DFT results

Formula	Case	Theory	Remark	Average Bader charge of the cations in cation plane 1 [e]	Average Bader charge of the cations in cation plane 2 [e]	Average Bader charge of the cations in cation plane 3 [e]	Average Bader charge of the cations in cation plane 4 [e]	Average Bader charge of the cations in cation plane 5 [e]	Average Bader charge of the cations in cation plane 6 [e]
ferroelectric Pca2_1 ZrO2(001) film sandwiched between Ti-terminated TiC(111) electrodes under short-circuit conditions	abrupt-interface monodomain model, film of 8 cation planes numbered in the direction P points, TiC (rock salt) epitaxially strained to the film, P vs. cubic fluorite	r²SCAN+rVV10	not checked against measurements; the film became distorted at an interface	2.24	2.67	2.68	2.68	2.68	2.64
shorted TiC/PbZr0.5Ti0.5O3/TiC ferroelectric capacitor (tetragonal P4mm film, all layers (001)-oriented)	16 cation planes thick, ending in (Zr,Ti)O2 below and PbO above, ordered alloy, rock-salt TiC strained to fit the film, abrupt single-domain model, polarized toward the top interface, planes counted from the interface that the polarization points away from	r²SCAN+rVV10	not checked against measurements; the electrode is strained by up to 7.7%	2.40	1.40	2.46	1.40	2.46	1.40
MFM capacitor at V = 0 (film: Pca21 ZrO2 (001), both electrodes: Mo (110))	8 cation planes thick, bcc Mo strained to fit the film, abrupt single-domain model, polarization counted from cubic fluorite, with 1 O removed for each outermost cation at its top interface, polarized away from the top interface, planes counted from the interface that the polarization points away from	r²SCAN+rVV10	not checked against measurements	2.14	2.67	2.68	2.68	2.68	2.68
shorted MIM capacitor with a wurtzite Al0.67Sc0.33N(0001) dielectric and Ir(111) electrodes	8 cation planes thick, ordered alloy with zigzag chains of the rarer cation, fcc Ir strained to fit the film, abrupt single-domain model, polarized from bottom to top, with one N moved from the film's outermost layer into the electrode at the bottom interface, one per 55 Å², neutral cell, planes counted from the interface that the polarization points away from	r²SCAN+rVV10	not checked against measurements	2.18	2.23	2.23	2.22	2.23	2.23
MFM capacitor at V = 0 (film: Pca21 Hf0.5Zr0.5O2 (001), both electrodes: W (110))	8 cation planes thick, ordered alloy, bcc W strained to the oxide's in-plane lattice, abrupt single-domain model, P relative to fluorite (cubic), polarization up, one extra H atom between cation planes 4 and 5 from the bottom, 79 Å² per H, neutral, plane index counted from the interface the polarization points away from	r²SCAN+rVV10	not checked against measurements	2.43	2.67	2.67	2.67	2.66	2.67
short-circuited Cr(001)/BaTiO3(001)/Cr(001) capacitor with a tetragonal P4mm film	16 cation planes thick, ending in TiO2 below and BaO above, bcc Cr strained to fit the film, abrupt single-domain model, polarized away from the top interface, planes counted from the interface that the polarization points away from	r²SCAN+rVV10	not checked against measurements	1.45	2.19	1.56	2.24	1.56	2.27
a shorted capacitor of polar (Pca21) Hf0.5Zr0.5O2 (111) between Ru(0001) electrodes	6 cation planes thick, ordered alloy, hcp Ru strained to fit the film, abrupt single-domain model, polarization counted from cubic fluorite, with Sr in place of all the outermost cations and 1 O removed for each outermost cation at its top interface, polarized away from the top interface, polarity named as it started, planes counted from the interface that the polarization points away from	r²SCAN+rVV10	not checked against measurements; the film didn't stay uniform, so its phase and any polarization are only the starting ones	1.50	2.64	2.67	2.67	2.67	2.53
a shorted capacitor of wurtzite Al0.67Sc0.33N (0001) between Ni(111) electrodes	8 cation planes thick, ordered alloy with zigzag chains of the rarer cation, fcc Ni strained to fit the film, abrupt single-domain model, planes counted from the interface that the polarization points away from	r²SCAN+rVV10	not checked against measurements	2.20	2.23	2.23	2.23	2.23	2.23
a shorted capacitor of polar (Pca21) ZrO2 (001) between O-ended RuO2(100) electrodes	8 cation planes thick, rutile RuO2 strained to fit the film, abrupt single-domain model, polarization counted from cubic fluorite, polarized from bottom to top, with one O moved from the film's outermost layer into the electrode at the bottom interface, one per 80 Å², neutral cell, planes counted from the interface that the polarization points away from	r²SCAN+rVV10	not checked against measurements; an electrode reconstructed; the film's middle turned into the tetragonal phase	2.65	2.68	2.68	2.68	2.68	2.68
ferroelectric Pca2_1 ZrO2(001) film sandwiched between Ti-terminated TiN(111) electrodes under short-circuit conditions	8 cation planes thick, rock-salt TiN strained to fit the film, abrupt single-domain model, polarization counted from cubic fluorite, with 1/2 N added for each outermost cation at its top interface, polarized away from the top interface, planes counted from the interface that the polarization points away from	r²SCAN+rVV10	not checked against measurements	2.51	2.68	2.68	2.68	2.68	2.67
MFM capacitor of tetragonal (P4mm) KNbO3 (001) with its Ir-terminated IrAl(001) top and bottom electrodes shorted	16-cation-plane film, NbO2-terminated at the bottom and KO-terminated at the top, IrAl (CsCl type) strained to the film in-plane lattice, sharp interfaces, single domain, polarization up toward the top electrode, plane numbering starting at the interface the polarization points away from	r²SCAN+rVV10	not checked against measurements; the electrode is strained by up to 6.1%	2.59	0.84	2.85	0.83	2.85	0.83
shorted Hf0.5Zr0.5O2-based FeCAP (Pca21 phase, (111) orientation) with Pt(111) electrodes	6 cation planes thick, ordered alloy, fcc Pt strained to fit the film, abrupt single-domain model, polarization counted from cubic fluorite, polarized from bottom to top, with one O vacancy just above cation plane 1 from the bottom (by its place in the cubic fluorite), on a site that is threefold in the bulk, one per 45 Å², neutral cell, planes counted from the interface that the polarization points away from	r²SCAN+rVV10	not checked against measurements; an electrode reconstructed; the vacancy moved to another sort of site, and these values are for that one	2.58	2.67	2.67	2.67	2.67	2.58
shorted Hf0.5Zr0.5O2-based FeCAP (Pca21 phase, (111) orientation) with Ir(111) electrodes	6 cation planes thick, ordered alloy, fcc Ir strained to fit the film, abrupt single-domain model, polarization counted from cubic fluorite, polarized from bottom to top, with one O vacancy just above cation plane 5 from the bottom (by its place in the cubic fluorite), on a site that is fourfold in the bulk, one per 45 Å², neutral cell, planes counted from the interface that the polarization points away from	r²SCAN+rVV10	not checked against measurements	2.60	2.67	2.67	2.67	2.64	2.45
ferroelectric Pca2_1 HfO2(001) film sandwiched between Ti-terminated TiN(111) electrodes under short-circuit conditions	8 cation planes thick, rock-salt TiN strained to fit the film, abrupt single-domain model, polarization counted from cubic fluorite, with 1 O removed for each outermost cation at its top interface, polarized away from the top interface, planes counted from the interface that the polarization points away from	r²SCAN+rVV10	not checked against measurements	1.55	2.65	2.66	2.66	2.66	2.65